The (100) surface of InP (P42/mnm) (10.8 Å film) was studied in Vashishta (force field), where its surface formation energy equals 0.3 J m-2. In experiments on InP (F-43m), the surface energy is 0.86 J/m² ((110) face, fracture surface energy). Within hybrid DFT (HSE06), the (10-10) face of hexagonal Zr3IrNi2Zn3 (P-62m) (12.2 Å thick film) is found to have a workfunction of 3.8 eV. Within mTASK, a Ga-on-Al substitution in rhombohedral CdAlSbSe (R3m) (6.25% Ga substitution) is found to have a calculated maximum bandgap in the neighbourhood of the Fermi energy of 1.808 eV and a calculated HOMO-LUMO energy gap ΔEHL of 1.808 eV. orthorhombic Sn3Ge5C2 (Imm2) was studied in PET-OMAD-S (machine-learned potential), where its minimum optical phonon frequency ω_min at the Γ point (imaginary modes negative) equals 29.54 1/cm. Zr substituting for Ti in Ti2Ni2Ag (P4/mbm) (1 in 12) was studied in GAM, where its substitution energy equals 0.0 eV. cubic Fr2ScInCl6 (Fm-3m) was studied in DFT (r2SCAN), where its unit-cell parameter a equals 11.04 Å. Within DFT (r2SCAN), the (110) face of cubic CrMnRuSb (F-43m) (4.3 Å thick film) is found to have an average DOS within approximately ±0.2 eV of the Fermi level of 0.508 states/eV per atom, a spin polarization near the Fermi level of 59.87 % and a maximum site-projected spin moment of 4.034 μB. Within DFT (PBEsol), monoclinic Sr4SSe3 (P2/c) is found to have a calculated band gap of 2.1 eV. The (100) surface of HfNiGe2 (P4/nmm) (7.6 Å film) was studied in hybrid DFT (HSE06) (remark: doubtful: it includes the strain energy of another functional's geometry), where its surface formation energy equals 1.7 J m-2. triclinic Mg4ZrTi3O12 (P-1) was studied in rigid-ion Morse (force field) (remark: doubtful: the cell and its end members may not have kept one structure), where its excess enthalpy over a mechanical mixture of Pnma MgTiO3 and Pnma MgZrO3 equals 5.330 meV/atom. Within MACE-MPA-0 (machine-learned potential), rhombohedral BaPbMgN6Ge6O6 (R3) is found to have a maximum phonon frequency at Γ (simulation cell) of 738.2 1/cm and an excess enthalpy over a mechanical mixture of R-3 Ba2MgN6Ge6O6 and R-3 Pb2MgN6Ge6O6 of 1.398 meV/atom. Within HSEsol, orthorhombic Ti4SnN2O (Amm2) is found to have an average DOS within approximately ±0.4 eV of the Fermi level of 0.387 states/eV per atom. Within BEEF-vdW, Si substituting for Al in LaGaAl (P63/mmc) (1 in 8) is found to have an average DOS within approximately ±0.4 eV of the Fermi level of 0.597 states/eV per atom. tetragonal Co2Ni3Ru (P4/mmm) was studied in SevenNet-0 (machine-learned potential), where its average volume per atom equals 11 A^3/atom. Sr2Ag2In (P4/mbm) was studied in DFT (PBEsol), where its elastic stiffness constant C33 equals 44.04 GPa, its elastic stiffness constant C44 equals 25.43 GPa and its ν (Hill average) equals 0.354. Ca substituting for Sr in BaSr2Pd (Cmcm) (1 in 12) was studied in DFT (r2SCAN), where its substitution energy equals 0.0 eV.